DFT results

## orthorhombic BaAl2O4 [Ama2, orthorhombic]
r2SCAN meta-GGA results
closest Al–O contact distance: 1.75 Å
closest Ba–O contact distance: 2.75 Å

## Hg2ZnS3 [P3m1]
r2SCAN meta-GGA results
closest Zn–S contact distance: 2.32 Å
closest Hg–S contact distance: 2.52 Å

## tetragonal NpCuPO [P4/nmm, tetragonal]
r2SCAN meta-GGA results
closest Np–O contact distance: 2.31 Å
closest Cu–P contact distance: 2.37 Å

## orthorhombic TeO2 [Fdd2, orthorhombic]
r2SCAN meta-GGA results
closest Te–O contact distance: 1.89 Å

## triclinic BaGeB2S6 [P1, triclinic]
r2SCAN meta-GGA results
closest B–S contact distance: 1.91 Å
closest Ge–S contact distance: 2.20 Å
closest Ba–S contact distance: 3.27 Å

## monoclinic Ca2AgO3 [C2/m, monoclinic]
r2SCAN meta-GGA results
closest Ag–O contact distance: 2.17 Å
closest Ca–O contact distance: 2.28 Å

## triclinic Li2UMo2O10 [P-1, triclinic]
r2SCAN meta-GGA results
closest Mo–O contact distance: 1.74 Å
closest U–O contact distance: 1.81 Å
closest Li–O contact distance: 2.00 Å

## orthorhombic MgTa2O6 [Pmn2_1, orthorhombic]
r2SCAN meta-GGA results
closest Ta–O contact distance: 1.93 Å
closest Mg–O contact distance: 2.06 Å